Computed values

1. Ir5Mo4Mg (space group No. 123), (110) face, film 7.8 angstroms in thickness: HISS (remark: doubtful) density of states within about 0.2 eV of the Fermi level 0.610 states/eV per atom
2. Sn2Pd4Mg (space group No. 166), (0001) face, film 14.5 angstroms in thickness: r2SCAN+SOC density of states within about 0.2 eV of the Fermi level 0.470 states/eV per atom
3. ZrTiAs2 (space group R3m): MS-B86bl density of states within about 0.2 eV of the Fermi level 0.274 states/eV per atom, mean Fermi velocity 2.774 10⁵ m/s
4. NiHfGe (space group No. 186), (10-10) face, film 10.5 angstroms in thickness: BEEF-vdW density of states within about 0.2 eV of the Fermi level 0.636 states/eV per atom
5. InVTiC (space group No. 186): r2SCAN+rVV10 density of states within about 0.2 eV of the Fermi level 0.613 states/eV per atom
6. Y3Ag8, (001) film, about 11 Å thick ({210} on the underlying cubic axes): DFT-HSE06 density of states within about 0.2 eV of the Fermi level 0.382 states/eV per atom
7. Nb2AlTiC4 (space group No. 12): r2SCAN+SOC density of states within about 0.2 eV of the Fermi level 0.196 states/eV per atom
8. Ni3Ge, film, in (100) orientation,, ~9 Å thick, outermost Ni replaced by Cu: HISS (remark: doubtful) density of states within about 0.2 eV of the Fermi level 0.365 states/eV per atom
9. Zr2CSi (space group No. 31), (100) face, film 9.6 angstroms in thickness: DFT-PBEsol density of states within about 0.2 eV of the Fermi level 0.367 states/eV per atom
10. Sn3Ag8 (space group No. 12), (100) face, film 4.5 angstroms in thickness: HISS density of states within about 0.2 eV of the Fermi level 0.342 states/eV per atom
11. Ta6W5Ru (space group Immm), (001) surface, 6.8 Å film: N12 density of states within about 0.2 eV of the Fermi level 1.117 states/eV per atom
12. Zr3O2 (space group No. 167), (10-11) face, film 11.5 angstroms in thickness: DFT-HSE06 density of states within about 0.2 eV of the Fermi level 0.362 states/eV per atom
13. Pt2CuIn4 (space group R-3m), (11-20) surface, 6.4 Å film: DFT-r2SCAN density of states within about 0.2 eV of the Fermi level 0.492 states/eV per atom
14. AgBiSTe (space group P4/nmm): r2SCAN+SOC density of states within about 0.2 eV of the Fermi level 0.098 states/eV per atom
15. PdV (space group No. 123): DFT-HSE06 density of states within about 0.2 eV of the Fermi level 0.648 states/eV per atom, mean Fermi velocity 5.457 10⁵ m/s
16. CuIrHfSc (space group No. 216): vdW-DF3-opt2 density of states within about 0.2 eV of the Fermi level 0.692 states/eV per atom, mean Fermi velocity 4.044 10⁵ m/s